Calculated properties

| crystal | space group | system | functional | remark | result |
|---|---|---|---|---|---|
| LaRhSi3 | I4mm, tetragonal | (100) face, 8.6 Å film | r2SCAN+rVV10 | - | density of states within about 0.2 eV of the Fermi level 0.429 states/eV per atom |
| ZnAl2P2I2 | Fmm2 | sheet, 1 layer | DFT-HSE06 | doubtful: the k-points may have missed a band edge, or a crossing of bands | theoretical band gap 2.33 eV |
| rock salt RbBr | Fm-3m, cubic | (001) face, 6.8 Å film | DFT-PBE | - | electron affinity 1.60 eV |
| HfTiSi2 | P21/m, monoclinic | (010) face, 3.7 Å film | DFT-PBEsol | - | work function 4.21 eV |